Simulation summary

Task: estimate the GGA-PBEsol result for HfWTi2O8 (Pm, #6) (+0.5% biaxial strain in the (001) plane).
Answer: computed electronic band gap 0.00 eV